1. Ag6InSb (P4/mmm), Li on the Ag site (next to 8 Ag, 2 In and 2 Sb), 1 in every 24 substituted: MACE-MPA-0 (machine-learned potential) substitution energy -0.8 eV
2. Fe6AlGe (P4/mmm), Si on the Ge site, 1 in every 4 substituted: MACE-MPA-0 (machine-learned potential) substitution energy -0.7 eV